## Ag2TiSe3 in Imm2
DFT (r2SCAN) results
mass density: 5.336 g/cc
mean nearest-neighbour (NN) spacing: 2.465 Å
unit-cell edge length a: 4.182 Å
unit-cell parameter b: 12.27 Å
lattice constant c: 6.072 Å
mean distance d_avg of the 4 nearest atoms from the Ti site: 2.417 Å

## BaMgOPo in P63mc
DFT (r2SCAN) results
mass density: 5.617 g/cc
mean nearest-neighbour (NN) spacing: 2.333 Å
unit-cell edge length a: 4.464 Å
lattice constant c: 13.25 Å
average distance from the Mg site to its first coordination shell: 1.894 Å

## Pb2Be4S3Se3 in P3m1
DFT (r2SCAN) results
mass density: 5.107 g/cc
mean nearest-neighbour (NN) spacing: 2.281 Å
unit-cell edge length a: 3.698 Å
lattice constant c: 21.51 Å
mean distance d_avg of the 4 nearest atoms from the Pb site: 2.864 Å

## ZnHg3SSe2Te in Pmm2
DFT (r2SCAN) results
mass density: 7.305 g/cc
mean nearest-neighbour (NN) spacing: 2.557 Å
unit-cell edge length a: 4.255 Å
unit-cell parameter b: 8.667 Å
lattice constant c: 6.070 Å
mean separation ⟨d⟩ between mercury and its 4 closest neighbors: 2.704 Å